Simulation summary

CaAl2Ga2O7 (space group P-1) | DFT (LDA) (remark: doubtful: it includes the strain energy of another functional's geometry) | energy of formation -2.81 eV/atom